Relaxed structures from a DFT study of the aqueous cleavage of the Si-O bond of Si(OH)3-OH by OH⁻; 1 further explicit water

They can include metastable forms and fragments. Learned potentials proposed many of the starting structures.

The reactants' complex (7 H, 6 O and 1 Si atoms, charge -1, singlet), relaxed in B3LYP-D4 in a continuum of water:
14
pbc="F F F"
O 0.029 0 1.589
Si -1.255 -0.195 0.563
O -0.903 -0.802 -0.854
O -2.362 -1.097 1.429
O -1.96 1.318 0.512
O 1.371 -0.285 -1.955
O 2.344 0.801 0.327
H 0.868 0.322 1.18
H 0.465 -0.515 -1.536
H -2.221 -2.055 1.421
H -2.638 1.441 -0.168
H 1.788 -1.136 -2.154
H 2.082 0.441 -0.563
H 2.39 1.762 0.208

The products' complex (7 H, 6 O and 1 Si atoms, charge -1, singlet), relaxed in B3LYP-D4 in a continuum of water:
14
pbc="F F F"
O -0.819 1.201 0.638
Si -0.033 -0.045 1.392
O 1.174 -0.671 0.586
O 0.39 0.562 2.889
O -1.009 0.915 -2.098
O 1.137 -0.732 -1.989
O -1.252 -1.127 1.759
H -0.94 1.114 -0.339
H 1.183 -0.71 -0.966
H 1.189 1.109 2.907
H -1.777 0.388 -2.367
H 1.948 -0.3 -2.295
H -0.959 -2.001 2.055
H -0.232 0.298 -2.171

An intermediate (7 H, 6 O and 1 Si atoms, charge -1, singlet), relaxed in B3LYP-D4 in a continuum of water:
14
pbc="F F F"
O 1.235 0.411 -1.08
Si 0.402 -0.606 -0.006
O 0.023 -2.231 -0.321
O -0.145 0.061 1.461
O -1.12 -0.124 -0.795
O 1.946 -1.127 0.691
O -1.795 2.468 -0.52
H 0.642 0.898 -1.67
H 0.715 -2.829 -0.005
H 0.493 -0.081 2.174
H -1.877 -0.647 -0.499
H 2.586 -0.409 0.781
H -1.548 1.506 -0.597
H -1.555 2.708 0.387
